Simulation summary

Crystal	Space group	Functional	Calculated band gap [eV]
Mn2MoO4	Fd-3m, No. 227	r²SCAN+U	2.04